Simulation summary

compound; case; theory; remark; result
dried amorphous SiO2, with strained, exposed Si and 1.4 free OH per nm²; "reaction O-H* + Si2Cl6 → O-Si(SiCl3)Cl2* + HCl (first ligand exchange; SiCl3 = trichlorosilyl), periodic cell with a 1.45 nm² cross section"; rev-vdW-DF2//r2SCAN+rVV10; "not checked against measurements; may bind too strongly, as part of the slab is held; one patch of a glass that a learned potential made"; ΔE_ads of the pre-reaction complex (negative when bound) -0.73 eV
β-phase Si3N4(0001) at coverages of 6.0 NH2 nm⁻² and 6.0 NH nm⁻²; "reaction N-AlMeCl* + N2H4 → N-AlCl(NHNH2)* + CH4 (co-reactant's ligand exchange; following N-H* + AlMe2Cl → N-AlMeCl* + CH4; the grafted Al is bonded to one N and two NH2 of the surface), periodic cell with a 1.50 nm² cross section"; HSE06-D3(BJ)//r2SCAN+rVV10; not checked against measurements; "ΔE_ads of the pre-reaction complex (negative when bound) -0.54 eV; reaction energy with reactants and products at infinite separation -0.66 eV; net energy change from isolated reactants to isolated products at the most favorable site examined -0.99 eV; reaction energy ΔE_r before product desorption, referenced to the separated reactants -0.83 eV; desorption energy of the gas-phase product 0.17 eV"